First-principles data

BaBi₂US₆ (R3̄) was studied in r²SCAN+rVV10 shifted to the HSE06 gap, where its calculated absorption onset relative to the band gap equals 0.18 eV, its direct absorption edge (α = 10 μm⁻¹) equals 3.74 eV, its α$_{direct}$ at λ = 589 nm equals 0.00 per μm and its photovoltaic efficiency limit of a 0.5 μm film from direct optical transitions equals 8.9 %.
V3Si2O8 (Pc) was studied in r²SCAN+U shifted to the HSE06 gap, where its calculated absorption onset relative to the band gap equals 0.00 eV, its direct absorption edge (α = 10 μm⁻¹) equals 1.93 eV and its photovoltaic efficiency limit of a 0.5 μm film from direct optical transitions equals 27.7 %.
Within r²SCAN+rVV10 shifted to the HSE06 gap, AgIn5Se8 (P-42m) is found to have a calculated absorption onset relative to the band gap of 0.12 eV, a direct absorption edge (α = 10 μm⁻¹) of 2.63 eV, an α$_{direct}$ at λ = 589 nm of 4.8 per μm and a photovoltaic efficiency limit of a 0.5 μm film from direct optical transitions of 28.0 %.
BaGeP2 (I-42d) was studied in r²SCAN+rVV10 shifted to the HSE06 gap, where its calculated absorption onset relative to the band gap equals 0.99 eV, its direct absorption edge (α = 10 μm⁻¹) equals 2.53 eV, its α$_{direct}$ at λ = 589 nm equals 1.0 per μm and its photovoltaic efficiency limit of a 0.5 μm film from direct optical transitions equals 11.0 %.
Within r²SCAN shifted to the HSE06 gap with spin–orbit coupling, Hf3Pt4Bi4 (I-42m) is found to have a calculated absorption onset relative to the band gap of 0.23 eV, a direct absorption edge (α = 10 μm⁻¹) of 1.36 eV, an α$_{direct}$ at λ = 589 nm of 38 per μm and a photovoltaic efficiency limit of a 0.5 μm film from direct optical transitions of 11.9 %.
tetragonal AgBi$_{2}$CuO$_{2}$S$_{2}$ (No. 115) was studied in r²SCAN shifted to the HSE06 gap with spin–orbit coupling, where its calculated absorption onset relative to the band gap equals 0.32 eV, its direct absorption edge (α = 10 μm⁻¹) equals 2.09 eV, its α$_{direct}$ at λ = 589 nm equals 11 per μm and its photovoltaic efficiency limit of a 0.5 μm film from direct optical transitions equals 23.2 %.
trigonal AcAlOsO$_{6}$ (No. 149) was studied in r²SCAN shifted to the HSE06 gap, where its calculated absorption onset relative to the band gap equals 0.01 eV, its direct absorption edge (α = 10 μm⁻¹) equals 1.67 eV, its α$_{direct}$ at λ = 589 nm equals 2.8 per μm and its photovoltaic efficiency limit of a 0.5 μm film from direct optical transitions equals 30.3 %.
Within r²SCAN shifted to the HSE06 gap, tetragonal YTeF (No. 129) is found to have a calculated absorption onset relative to the band gap of 0.04 eV, a direct absorption edge (α = 10 μm⁻¹) of 3.02 eV, an α$_{direct}$ at λ = 589 nm of 6.1 per μm and a photovoltaic efficiency limit of a 0.5 μm film from direct optical transitions of 27.4 %.
Within r²SCAN+rVV10 shifted to the HSE06 gap, triclinic SeF (No. 1) is found to have a calculated absorption onset relative to the band gap of 0.08 eV, a direct absorption edge (α = 10 μm⁻¹) of 3.11 eV, an α$_{direct}$ at λ = 589 nm of 0.00 per μm and a photovoltaic efficiency limit of a 0.5 μm film from direct optical transitions of 9.2 %.
Within r²SCAN shifted to the HSE06 gap, rhombohedral Na$_{2}$BaSr$_{2}$Sn$_{2}$ (No. 166) is found to have a calculated absorption onset relative to the band gap of 0.41 eV, a direct absorption edge (α = 10 μm⁻¹) of 1.16 eV, an α$_{direct}$ at λ = 589 nm of 41 per μm and a photovoltaic efficiency limit of a 0.5 μm film from direct optical transitions of 15.2 %.
Within r²SCAN+U+rVV10 shifted to the HSE06 gap, trigonal HgVSbCl$_{6}$ (No. 149) is found to have a calculated absorption onset relative to the band gap of 0.04 eV, a direct absorption edge (α = 10 μm⁻¹) of 1.69 eV, an α$_{direct}$ at λ = 589 nm of 0.73 per μm and a photovoltaic efficiency limit of a 0.5 μm film from direct optical transitions of 25.5 %.
tetragonal Ca$_{2}$AsH (No. 129) was studied in r²SCAN shifted to the HSE06 gap, where its calculated absorption onset relative to the band gap equals 0.79 eV, its direct absorption edge (α = 10 μm⁻¹) equals 2.83 eV, its α$_{direct}$ at λ = 589 nm equals 0.00 per μm and its photovoltaic efficiency limit of a 0.5 μm film from direct optical transitions equals 10.2 %.